[vdW-DF3-opt1] La2ZnPtO6 in R-3, (11-20) facet, 11.4 Å thick (remark: doubtful: it includes the strain energy of another functional's geometry): surface energy = 1.41 J/m2
[DFT-PBEsol] Sc2InF7 in Cmmm: onset of strong absorption (10 per μm) = 4.393 eV, reflectance at 589 nm = 8.670 %, refractive index at 589 nm = 1.835, extinction coefficient at 589 nm = 0.000, refractive index at 193 nm = 1.644, extinction coefficient at 193 nm = 0.303
[DFT-PBEsol] Ba2Ag in Pnma, (010) surface, 7.1 Å film: density of states within about 0.2 eV of the Fermi level = 1.164 states/eV per atom
[SevenNet-l3i5 (machine-learned potential)] U2PN2 in I4/mmm: elastic constant C44 = 4.30 GPa, Poisson's ratio (Hill average) = 0.411
[r2SCAN+rVV10] Tl2O in R-3m, isolated sheet, number of layers: 2: electron affinity = 3.80 eV
[DFT-r2SCAN] Ga2Al2BP5 in Cm: electron effective mass = 0.41 m_e
[WC] Ti2CSn in C2/m: density of states within about 0.4 eV of the Fermi level = 0.639 states/eV per atom
[PET-OMat-S (machine-learned potential)] V3CoNi2 in P4/mmm, (110) facet, 7.1 Å thick: surface energy = 2.70 J/m2
[DFT-PBEsol] Ir8Cu in I4/mmm, (110) facet, 11.4 Å thick: work function = 5.68 eV
[DFT-HSE06] Nb5Si3 in Fmmm, iridium replacing niobium (site 1 of 3), 1/20 substitution: density of states within about 0.4 eV of the Fermi level = 0.354 states/eV per atom
[DFT-PBEsol] ZrTiN in C2/m, neutral Zr vacancy, 36-atom cell, from the pure elements: formation energy = 3.89 eV
[HISS] RhPt4Al5 in P4/m, (101) facet, 5.6 Å thick: density of states within about 0.2 eV of the Fermi level = 0.292 states/eV per atom